DFT results

amorphous InGaZnO4 of low density (5.53 g/cm³), Zn atom (bonded to 4 O at 1.93 to 2.04 Å), defect-free, quenched sample 8 / r2SCAN with semicore states (remark: such values missed their lab check; a learned potential made the glass) / quadrupole coupling C_Q of ⁶⁷Zn: 18.4 MHz